First-principles data

| formula | symmetry | case | method | average electron effective mass [m_e] |
|---|---|---|---|---|
| Zn₃SeTe₂ | I4̄m2 | +2.4% uniaxial deformation along [001] | LDA | 0.07 |
| Cs₂FBr | P4/mmm | - | PBE | 0.37 |